DFT results

At the DFT (r2SCAN) level, triclinic Cu8Au2Ga in P-1, #2 shows a DOS at EF with SOC of 0.29 per eV per atom. According to DFT (r2SCAN), La2ScRh3Sb4 in P-4m2 has a DOS at EF with SOC of 0.45 per eV per atom. At the DFT (r2SCAN) level, trigonal K3ScOs2O9 in P-3m1, #164 shows a DOS at EF with SOC of 0.26 per eV per atom and a cohesive energy with SOC of 5.10 eV/atom. At the r2SCAN+rVV10 level, tetragonal La4Ni3Sb8 in P-4m2, #115 shows a DOS at EF with SOC of 0.61 per eV per atom. At the DFT (r2SCAN) level, tetragonal W2Ru5ZnB2 in P4/mbm, #127 shows a DOS at EF with SOC of 0.33 per eV per atom and a cohesive energy with SOC of 6.19 eV/atom. According to r2SCAN+U, monoclinic Na3Ni2HfO6 in C2/m, #12 has a DOS at EF with SOC of 0.17 per eV per atom. At the r2SCAN+rVV10 level, monoclinic Bi4As3Se in Pm, #6 shows a DOS at EF with SOC of 0.33 per eV per atom. According to DFT (r2SCAN), CaAu4Bi in F-43m has a DOS at EF with SOC of 0.49 per eV per atom. At the DFT (r2SCAN) level, hexagonal Ta3GeC2 in P63/mmc, #194 shows a DOS at EF with SOC of 0.35 per eV per atom. According to DFT (r2SCAN), tetragonal Zr4FeIr in I422, #97 has a DOS at EF with SOC of 0.76 per eV per atom and a cohesive energy with SOC of 5.92 eV/atom. At the DFT (r2SCAN) level, trigonal ScHf3C2S2 in P3m1, #156 shows a DOS at EF with SOC of 0.33 per eV per atom and a cohesive energy with SOC of 6.90 eV/atom. According to DFT (r2SCAN), tetragonal TiAu4Zn3 in P4/mmm, #123 has a DOS at EF with SOC of 0.47 per eV per atom. At the DFT (r2SCAN) level, Ba2RhIrN2 in Pmmm shows a DOS at EF with SOC of 0.37 per eV per atom. At the r2SCAN+U level, Mn15SnO24 in R-3 shows a DOS at EF with SOC of 0.10 per eV per atom. At the DFT (r2SCAN) level, tetragonal MnRh3Pt12 in P4/mmm, #123 shows a DOS at EF with SOC of 1.28 per eV per atom and a cohesive energy with SOC of 5.18 eV/atom. According to r2SCAN+rVV10, monoclinic Ba3PtBi3 in C2/m, #12 has a DOS at EF with SOC of 0.48 per eV per atom. According to DFT (r2SCAN), tetragonal U2Ni2In in P4/mbm, #127 has a DOS at EF with SOC of 1.04 per eV per atom. According to DFT (r2SCAN), tetragonal CrPt6Sn in P4/mmm, #123 has a DOS at EF with SOC of 0.98 per eV per atom. At the DFT (r2SCAN) level, hexagonal Mg4NiPtIn2 in P-6m2, #187 shows a DOS at EF with SOC of 0.36 per eV per atom. According to DFT (r2SCAN), monoclinic Gd5Ir2 in C2/c, #15 has a DOS at EF with SOC of 0.76 per eV per atom. According to DFT (r2SCAN), NiPd2Au in P4/mmm has a DOS at EF with SOC of 0.77 per eV per atom. At the DFT (r2SCAN) level, tetragonal Y2Au4InGa3 in P-4m2, #115 shows a DOS at EF with SOC of 0.42 per eV per atom. According to r2SCAN+rVV10, Sr2ZnBiP in Cmc21 has a DOS at EF with SOC of 0.007 per eV per atom. At the DFT (r2SCAN) level, tetragonal BaAg2Au4 in I4/mmm, #139 shows a DOS at EF with SOC of 0.36 per eV per atom.